{"compound": "BaCdLa2O5", "space_group": "Immm, #71", "method": "r2SCAN+D3(BJ)-ATM", "remark": "without LO-TO splitting", "highest Γ-point phonon frequency [cm⁻¹]": 762}
{"compound": "Co2GeS4", "space_group": "I-42m", "method": "r2SCAN", "ΔE_f [eV per atom]": -0.5}
{"compound": "MgLaY", "space_group": "I4mm, #107", "method": "PET-OMat-S (machine-learned potential)", "compression modulus [GPa]": 32}
{"compound": "BaHgBiH", "space_group": "P4/nmm", "method": "PET-MAD-S 1.6 (machine-learned potential)", "lowest zone-center optical phonon frequency (negative if imaginary) [cm⁻¹]": 35.58}